First-principles data

| Compound | Symmetry | System | Theory | Remark | Result |
|---|---|---|---|---|---|
| O vacancy decorated with 2 F atoms near the amorphous HfO2/amorphous SiO2 interface | - | a-HfO2 side of interface 1, d = 2.7 Å | HISS | one site in one model; includes a wider rearrangement of the stack; a lower structure may be missing; not checked against measurements | defect passivation energy, F2 molecule reference, mid-gap Fermi level of amorphous HfO2 (negative = energy released) -7.76 eV; energy of the passivation reaction with 2 HF that releases H2 (negative = exothermic), EF at midgap of amorphous HfO2 -1.68 eV |
| α-cristobalite SiO2(101) with 4.9 NH2 per nm² | - | etch step (*O)3Si(NH2) + HCl(g) → (*O)3SiCl + NH3(g) (HCl replacing NH2), 1.63 nm² supercell | transition-state theory on HSE06-D3(BJ)//r²SCAN+rVV10 with a CCSD(T) cluster correction | r2SCAN+rVV10 missed its lab check on barriers; a higher saddle may lie on the way; a lower path may exist; a proton is already shared or passed in the adsorbed state; the saddle covers only a later part of the step; the surface is metastable, as it has a lower form | log10 of the rate constant in s⁻¹ for reaction from the adsorbed state at 25 °C -6.9; log10 of the rate constant in s⁻¹ for reaction from the adsorbed state at 250 °C 1.8; log10 of the rate constant in s⁻¹ for reaction from the adsorbed state at 600 °C 6.5 |
| interstitial hydrogen near the interface of nitridated SiO2 on 4H-polytype SiC(11-20) | - | within amorphous SiO2, 1.4 Å off interface 1, attached to 1 N in charge state q = +1, to 1 Si in charge state q = -1 | HISS | one site in one model; its depth differs with its charge; the same calculation in HSE06 missed its lab check | thermodynamic charge-state transition energy (+1/-1) measured from the valence band top of 4H-SiC 3.01 eV |
| pristine (001) facet of m-HfO2 | - | C atom (bonded to 3 H and Si; one of 3 alike) of intact adsorbed SiHMe3, areal coverage of 0.95 per square nanometer | r²SCAN on r²SCAN+rVV10 geometries | the surface is metastable, as it has a lower form; at best metastable, as a reacted form is lower | net Bader charge of the carbon atom in the ground state -0.81 e; Q_Bader of C (final state, incl. core-hole charge) -1.42 e; number of electrons gained by the adsorbate on core-hole formation from Bader analysis, which overestimates the charge transfer 0.09; spread of the C 1s initial-state shifts across like atoms (highest minus lowest) 0.08 eV |
| HfZrO4 | Pc, monoclinic | germanium incorporated on the hafnium sublattice (Ge_Hf), total spin moment of 0 μB in the 0 charge state and 1 μB in the -1 charge state | HSE06 | one charge is never the lowest (negative U) | charge-state transition level (0/-) referenced to the VBM 4.18 eV; charge-state transition level (0/-) under the CBM 1.44 eV |
| reaction AlCpI2* → AlCpI* + I* on Al/Co-terminated CoAl(110) | - | - | rev-vdW-DF2 | this method missed its lab check; a bond is so stretched that an adsorbate may be little more than its pieces; an adsorbate's ring lies on the surface, and has nearly left its metal; close to its periodic image, so may depend on the cell's size | ETS − EIS, with the adsorbed reactant as initial state 0.43 eV |
| interstitial B atom diffusing along the (113) twin boundary of C54-structure TiSi2 | - | lattice parameters labelled so that a < b < c | RPBE | not checked against measurements | Em along [1-10] 1.16 eV; in-plane diffusion barrier normal to [1-10] 1.55 eV; lowest-direction migration energy relative to bulk -0.44 eV; migration barrier in the easiest direction minus the bulk's, plus the segregation energy -1.16 eV |
| the aqueous cleavage of the Si-Si bond of SiHF-Si on an edge of a ten-atom cage cut from silicon and capped with H, as on a (100) face (a cluster model of silicon) by acid hydrolysis with H3O⁺ | - | 3 further explicit waters, etchant at 1 mol/L, associative path | ωB97M-V/SMD//B3LYP-D4 | this method missed its lab check; the change with temperature is unreliable; probably too high, as the hydronium must stay beside the bond | largest free energy barrier at 80 °C measured from the reactants or any preceding minimum 159.4 kJ mol⁻¹; per-bond log10 TST rate (rate in s⁻¹) for 1 M etchant at T = 80 °C -10.7; largest free energy barrier at 160 °C measured from the reactants or any preceding minimum 177.2 kJ mol⁻¹; per-bond log10 TST rate (rate in s⁻¹) for 1 M etchant at T = 160 °C -8.4 |